Hf₅Zn₄In intermetallic (P4/mmm) by DFT (r2SCAN) → ΔEf -0.21 eV per atom